vacancy-ordered double perovskite K2PdCl6 (space group Fm-3m) by vdW-DF-cx → theoretical density 2.90 g/cc, E$_{hull}$ (compound itself excluded from the hull) -109 meV/atom
C$_{4}$ClLa$_{3}$ (space group Immm, #71) by r2SCAN+rVV10 → theoretical density 5.48 g/cc, E$_{hull}$ (compound itself excluded from the hull) 19 meV/atom, cohesive energy per atom 6.45 eV per atom, total DOS at the Fermi energy 0.49 per eV per atom
AsInO$_{4}$ (space group I4$_{1}$/amd, #141) by r2SCAN+rVV10 → theoretical density 5.87 g/cc, cohesive energy per atom 4.47 eV per atom
NdS$_{6}$Ta$_{3}$ (space group P6$_{3}$22, #182) by r2SCAN → theoretical density 7.01 g/cc, E$_{hull}$ (compound itself excluded from the hull) 8 meV/atom
C$_{2}$CoY (space group Amm2, #38) by r2SCAN → theoretical density 5.98 g/cc, E$_{hull}$ (compound itself excluded from the hull) 5 meV/atom, cohesive energy per atom 6.40 eV per atom, total DOS at the Fermi energy 0.35 per eV per atom
Be$_{2}$IO$_{4}$P (space group R$\bar{3}$, #148) by r2SCAN → theoretical density 3.17 g/cc, E$_{hull}$ (compound itself excluded from the hull) 131 meV/atom, cohesive energy per atom 5.17 eV per atom
Ga$_{3}$LaPd$_{2}$ (space group P6/mmm, #191) by r2SCAN → theoretical density 8.46 g/cc, E$_{hull}$ (compound itself excluded from the hull) 20 meV/atom, cohesive energy per atom 4.24 eV per atom, total DOS at the Fermi energy 0.38 per eV per atom
YPt3 (space group R-3m) by r2SCAN → theoretical density 16.17 g/cc, E$_{hull}$ (compound itself excluded from the hull) 21 meV/atom, cohesive energy per atom 6.33 eV per atom, total DOS at the Fermi energy 0.86 per eV per atom
ClO$_{2}$Ta (space group Cmcm, #63) by r2SCAN+rVV10 → theoretical density 6.54 g/cc, E$_{hull}$ (compound itself excluded from the hull) 9 meV/atom, cohesive energy per atom 6.52 eV per atom
F$_{2}$Mg (space group P$\bar{3}$1m, #162) by r2SCAN → theoretical density 3.23 g/cc, E$_{hull}$ (compound itself excluded from the hull) 40 meV/atom, cohesive energy per atom 4.95 eV per atom [observed: F2Mg (P42/mnm): density = 3.13 g/cm³ (293 K), cohesive energy = 352 kcal/mol]
Pd$_{8}$Ra$_{3}$ (space group R3m, #160) by r2SCAN → theoretical density 9.95 g/cc, E$_{hull}$ (compound itself excluded from the hull) 60 meV/atom, cohesive energy per atom 3.76 eV per atom, total DOS at the Fermi energy 0.58 per eV per atom
HN$_{2}$Ta$_{6}$ (space group P$\bar{3}$1m, #162) by r2SCAN → theoretical density 15.50 g/cc, cohesive energy per atom 7.29 eV per atom, total DOS at the Fermi energy 0.621 per eV per atom
H$_{3}$MgNa (space group R$\bar{3}$c, #167) by r2SCAN → theoretical density 1.51 g/cc, E$_{hull}$ (compound itself excluded from the hull) -13 meV/atom, cohesive energy per atom 2.25 eV per atom
Ni$_{2}$Si$_{2}$Y (space group I4/mmm, #139) by r2SCAN → theoretical density 5.89 g/cc, E$_{hull}$ (compound itself excluded from the hull) -60 meV/atom, cohesive energy per atom 5.43 eV per atom, total DOS at the Fermi energy 0.58 per eV per atom
KLi4Nb5O10 (space group P-6m2) by r2SCAN → theoretical density 5.67 g/cc, E$_{hull}$ (compound itself excluded from the hull) 10 meV/atom, cohesive energy per atom 5.93 eV per atom
Cd$_{2}$Cl$_{6}$Hg (space group R$\bar{3}$m, #166) by r2SCAN+rVV10 → theoretical density 4.73 g/cc, E$_{hull}$ (compound itself excluded from the hull) 10 meV/atom, cohesive energy per atom 2.48 eV per atom
GaGeNi (space group F$\bar{4}$3m, #216) by r2SCAN → theoretical density 7.51 g/cc, E$_{hull}$ (compound itself excluded from the hull) 30 meV/atom, cohesive energy per atom 4.06 eV per atom, total DOS at the Fermi energy 0.33 per eV per atom
PaIr (space group Cmcm) by r2SCAN → theoretical density 16.30 g/cc, E$_{hull}$ (compound itself excluded from the hull) -178 meV/atom, cohesive energy per atom 7.72 eV per atom, total DOS at the Fermi energy 1.14 per eV per atom
Lu2O2S (space group P-3m1) by r2SCAN → theoretical density 8.95 g/cc, E$_{hull}$ (compound itself excluded from the hull) -96 meV/atom, cohesive energy per atom 6.92 eV per atom [observed: density = 9.02 g/cm³ (hexagonal)]
F6KRb2Y (space group P21/c) by r2SCAN → theoretical density 3.47 g/cc, E$_{hull}$ (compound itself excluded from the hull) 5 meV/atom, cohesive energy per atom 4.75 eV per atom
N$_{2}$S$_{2}$Tb$_{2}$Ti (space group I4/mmm, #139) by r2SCAN → theoretical density 6.85 g/cc, E$_{hull}$ (compound itself excluded from the hull) 26 meV/atom
Cs3Gd(PO4)2 (space group P21) by r2SCAN → theoretical density 4.54 g/cc, E$_{hull}$ (compound itself excluded from the hull) -29 meV/atom, cohesive energy per atom 5.30 eV per atom
CuSnY (space group P6$_{3}$mc, #186) by r2SCAN → theoretical density 6.98 g/cc, cohesive energy per atom 4.43 eV per atom, total DOS at the Fermi energy 0.12 per eV per atom
CdPd$_{2}$Sr$_{2}$ (space group Immm, #71) by r2SCAN → theoretical density 6.54 g/cc, E$_{hull}$ (compound itself excluded from the hull) -6 meV/atom, cohesive energy per atom 3.18 eV per atom, total DOS at the Fermi energy 0.45 per eV per atom